Computed values

At the r2SCAN level, C2Nb4PSi in P-6m2, no. 187 shows a unit-cell edge length a of 3.280 angstrom, a lattice parameter c of 11.85 angstrom, a crystallographic density Dx of 6.838 g/cc and an average nearest-neighbor distance of 2.320 angstrom.
According to PET-OMat-S (machine-learned potential), ZnCdInPN4 in Pc has a shear sound speed (polycrystalline) of 3.266 km s⁻¹ and an elastic Debye temperature θD of 463.8 K.
According to TM, BCNa in P63/mmc, no. 194 (-3% biaxial strain parallel to (0001)) has an elastic strain energy of 31.70 meV/atom and an average in-plane stress (tensile positive) of -19.14 GPa.
According to MACE-MPA-0 (machine-learned potential), YGaCO in R-3m has a cell volume per atom of 13.7 Å3/atom.
According to r2SCAN, MnO3Sr2 in Immm, no. 71 (uniaxial strain ∥ [010]: -0.5%) (remark: without LO-TO splitting) has a highest optical phonon frequency at Γ of 551 cm^-1.
At the LDA level, BiCd2O6Sb in R-3, no. 148 (remark: without LO-TO splitting) shows a highest optical phonon frequency at Γ of 619 cm^-1.
According to PET-OMAD-S (machine-learned potential), Al4BSb5 in Imm2, no. 44 has a B0 of 56 GPa.
At the r2SCAN level, Pt6SiGe3 in C2/m (-0.8% uniaxial strain along [100]) shows a maximum first-shell Ge–neighbour separation r_max of 2.631 angstrom and an average lateral strain of 0.317 %.
At the sX-LDA level, InS in P63/mmc shows a theoretical VBM–CBM gap of 1.13 eV. When InS (orthorhombic, Pnnm) is measured, the band gap is 1.9 eV.
At the PBEsol level, LiNSn in P63mc, no. 186 shows a cell volume per atom of 14.9 Å3/atom.
At the GFN1-xTB (tight binding) level, Al2In2NP3 in Amm2, no. 38 shows a cell volume per atom of 21.4 Å3/atom.
At the HSE06 level, Al4AuGa2La in P4/mmm, no. 123 shows a cell volume per atom of 19.5 Å3/atom.